{"formula": "F occupying the oxygen site in a-InGaZnO4", "case": "O site, bond lengths before defect formation: 1.84 Å to Ga, 1.96 Å to Zn, 2.19 Å to In, εF at CBM, vs. ½F2 and ½O2", "xc": "DD-PBE0", "remark": "a learned potential made the glass; not checked against measurements; one site in one model", "ΔEf (charge +1) [eV]": -0.59, "ΔEf (charge -1) [eV]": 1.21}
{"formula": "CHCH2CHC adsorbed on the Ru(0001) surface", "xc": "r²SCAN+rVV10//rev-vdW-DF2", "remark": "the same calculation in rev-vdW-DF2 missed its lab check", "formation energy relative to CH4(g) and H2(g) [eV]": 3.34}
{"formula": "RhF adsorbed on the Rh(111) surface", "xc": "RPBE//rev-vdW-DF2", "remark": "the same calculation in rev-vdW-DF2 missed its lab check", "energy of formation from Rh(s), HF(g) and H2(g) [eV]": 1.01}
{"formula": "MoO2(C2H5)I adsorbed on Mo(110)", "xc": "optB88-vdW//rev-vdW-DF2", "remark": "the same calculation in rev-vdW-DF2 missed its lab check", "formation energy E_f with respect to solid molybdenum and gaseous CH4, HI, H2O and H2 [eV]": -3.84}